Simulation summary

At the RPBE//r²SCAN+rVV10 level, the reaction O-Hf(NEtMe)3* + AcOH → O-Hf(NEtMe)2(OAc)* + HNEtMe (co-reactant's ligand exchange; following O-H* + Hf(NEtMe)4 → O-Hf(NEtMe)3* + HNEtMe; the grafted Hf is bonded to one O and one OH of the surface) on low-cristobalite SiO2(101) with 4.9 single silanol groups per square nanometre (1.63 nm² supercell) (remark: r2SCAN+rVV10 missed its lab check on barriers; a higher saddle may lie on the way; a lower path may exist; the saddle may be that of another motion) shows an activation barrier (from the adsorbed state) of 0.52 eV and a transition-state energy (relative to the separated reactants) of 0.53 eV.